Calculated properties

gas-phase reaction YCp2H → YCp2 + H | PBE0-D3(BJ) | Y-H distance to the leaving ligand in the reactant 2.005 Å | total Wiberg-Mayer bond order to the leaving ligand 0.77 | relaxed force constant of the bond that breaks 112 N/m | Bader charge on the leaving ligand in the reactant -0.68 e | electronic dissociation energy to unrelaxed fragments 308 kJ/mol